* decomposition SiCl₂I* → SiClI* + Cl* over Ni-terminated δ-Ni₂Si(100), indexed with b < a < c: rev-vdW-DF2 dTS(Si-Cl), breaking bond 2.89 Å, ν_imag of the transition state (magnitude, slab frozen) 78 cm-1, net atomic Bader charges summed over the adsorbate in the transition state -0.16 e, ZPE correction to the forward barrier -0.02 eV
* reaction SiCl* → Cl* + Si* on Ru/Si-terminated CsCl-type RuSi(110): rev-vdW-DF2 dTS(Si-Cl), breaking bond 2.49 Å, ν_imag of the transition state (magnitude, slab frozen) 91 cm-1, net atomic Bader charges summed over the adsorbate in the transition state 0.04 e, ZPE correction to the forward barrier -0.03 eV
* cyclo[C(CH₂CH₃)(SiCl₃)CHCHCHCH]* → cyclo[C(CH₂CH₃)(SiCl₂)CHCHCHCH]* + Cl* on the Si-terminated (111) surface of NiSi₂: rev-vdW-DF2 dTS(Si-Cl), breaking bond 2.85 Å, ν_imag of the transition state (magnitude, slab frozen) 106 cm-1, net atomic Bader charges summed over the adsorbate in the transition state -1.59 e, ZPE correction to the forward barrier -0.06 eV
* surface reaction SiCl* + H* → HCl* + Si* on the Si-terminated Mo₅Si₃(110) surface: rev-vdW-DF2 dTS(Si-Cl), breaking bond 2.66 Å, Cl-H bond length in the transition state (forming bond) 1.50 Å, ν_imag of the transition state (magnitude, slab frozen) 423 cm-1, net atomic Bader charges summed over the adsorbate in the transition state -0.12 e, ZPE correction to the forward barrier -0.12 eV
* the reaction SiCl2I2* → SiClI2* + Cl* on Si-terminated Mo3Si(110): rev-vdW-DF2 (remark: the barrier may be too low, as DFT didn't follow the whole path) dTS(Si-Cl), breaking bond 2.56 Å, ν_imag of the transition state (magnitude, slab frozen) 45 cm-1, net atomic Bader charges summed over the adsorbate in the transition state -0.79 e, ZPE correction to the forward barrier -0.01 eV
* elementary step SiCl₂CH₂CHCH₂* + * → SiClCH₂CHCH₂* + Cl* on CoSi₂(111) with Si termination: rev-vdW-DF2 dTS(Si-Cl), breaking bond 2.84 Å, ν_imag of the transition state (magnitude, slab frozen) 86 cm-1, net atomic Bader charges summed over the adsorbate in the transition state -1.25 e, ZPE correction to the forward barrier -0.03 eV
* elementary step SiHCl₂* + * → SiHCl* + Cl* on TaSi₂(101̄2) with Si termination: rev-vdW-DF2 dTS(Si-Cl), breaking bond 2.40 Å, ν_imag of the transition state (magnitude, slab frozen) 74 cm-1, net atomic Bader charges summed over the adsorbate in the transition state -0.70 e, ZPE correction to the forward barrier -0.03 eV
* the reaction SiH2Cl* → SiH2* + Cl* on Ru(0001): rev-vdW-DF2 dTS(Si-Cl), breaking bond 2.49 Å, ν_imag of the transition state (magnitude, slab frozen) 104 cm-1, net atomic Bader charges summed over the adsorbate in the transition state 0.01 e, ZPE correction to the forward barrier 0.02 eV